First-principles data

r2SCAN+rVV10 predicts that the cesium sodium gold antimonide CsNa2Au3Sb2 in R-3m has a nearest neighbours (Au–Sb) of 2.69 Å, a nearest neighbours (Na–Na) of 3.29 Å and a nearest neighbours (Cs–Sb) of 3.77 Å.

r2SCAN+rVV10 gives the rubidium silver thorium selenide RbAgThSe3 in Cmcm a nearest neighbours (Ag–Se) of 2.62 Å, a nearest neighbours (Th–Se) of 2.93 Å and a nearest neighbours (Rb–Se) of 3.42 Å.

r2SCAN+rVV10 predicts that La6Sb3AsSe2 in C2/m has a nearest neighbours (La–As) of 3.08 Å, a nearest neighbours (La–Se) of 3.12 Å and a nearest neighbours (La–Sb) of 3.19 Å.

DFT (r2SCAN) gives Hf6CrSn2 in P-62m a nearest neighbours (Hf–Cr) of 2.65 Å and a nearest neighbours (Hf–Sn) of 3.01 Å.

DFT (r2SCAN) gives the lithium cobalt germanide LiCoGe in P4/nmm a nearest neighbours (Co–Ge) of 2.30 Å and a nearest neighbours (Li–Ge) of 2.77 Å.

r2SCAN+rVV10 gives the cesium rubidium sodium antimonide Cs4RbNaSb2 in P-6m2 a nearest neighbours (Na–Sb) of 3.53 Å, a nearest neighbours (Rb–Sb) of 3.53 Å and a nearest neighbours (Cs–Cs) of 3.92 Å.

DFT (r2SCAN) gives the Ni-Pt-Ga compound Ni2PtGa in P4/mmm a nearest neighbours (Ni–Ni) of 2.59 Å and a nearest neighbours (Pt–Ga) of 2.59 Å.

DFT (r2SCAN) predicts that YCoRuSi2 in I-4m2 has a nearest neighbours (Co–Si) of 2.32 Å, a nearest neighbours (Ru–Si) of 2.32 Å and a nearest neighbours (Y–Si) of 3.10 Å.

r2SCAN+U predicts that the cesium cerium indium iodide CsCeIn2I6 in R3 has a nearest neighbours (Ce–I) of 3.15 Å, a nearest neighbours (In–I) of 3.39 Å and a nearest neighbours (Cs–I) of 3.81 Å.

DFT (r2SCAN) predicts that In3Sn in C2/m has a nearest neighbours (In–In) of 3.21 Å and a nearest neighbours (In–Sn) of 3.24 Å.

DFT (r2SCAN) gives the Mg-Ni compound Mg6Ni5 in Immm a nearest neighbours (Mg–Ni) of 2.56 Å.

DFT (r2SCAN) predicts that YNiSiN in P4/nmm has a nearest neighbours (Si–N) of 1.76 Å, a nearest neighbours (Ni–Si) of 2.24 Å and a nearest neighbours (Y–N) of 2.29 Å.